NiCr₂O₄ [I4₁/amd, #141]; r²SCAN+U; crystal density 5.21 g/cc; formation energy with respect to competing phases 23 meV atom⁻¹; vs experiment: NiCr2O4 (spinel, Fd-3m): density 5.27 g/cm³
SeO₂ [P4₂/mbc, #135]; r²SCAN+rVV10; calculated bandgap energy 4.03 eV
MgS [P6₃/m, #176]; r²SCAN; formation energy with respect to competing phases 236 meV atom⁻¹
Ta2RhZn [P4/nmm]; r²SCAN; volume per atom 15.8 Å³ per atom
Y₂Co₃Ni [R-3m, #166]; r²SCAN; max. atomic moment 1.57 μ_B; magnetic polarization J 0.39 T; abs((N_↑ − N_↓)/(N_↑ + N_↓)) at E_F 26 %; E(lowest non-FM order) − E(FM) 5 meV per magnetic atom
Li5Ca3GeN5 [P1]; r²SCAN; crystal density 2.76 g/cc; formation energy with respect to competing phases 60 meV atom⁻¹; E_coh 3.69 eV/atom
Rb₂AgNbS₄ [Fddd, #70]; HSEsol; total magnetic moment per atom 0.00 μB per atom
SnMoO5 [P-1]; r²SCAN+rVV10; crystal density 5.98 g/cc; formation energy with respect to competing phases 50 meV atom⁻¹; E_coh 5.37 eV/atom
CdGaAsO [R-3]; r²SCAN+rVV10; E_f -0.94 eV/atom
(103) Zr₃SiO₈ surface [I-42m, #121]; r²SCAN; surface energy 1.52 J m-2
AlSi₅B₂₃ [P1, #1]; r²SCAN+rVV10; volume per atom 9.8 Å³ per atom
NbGe2 [P6222]; r²SCAN; total magnetic moment per atom 0.00 μB per atom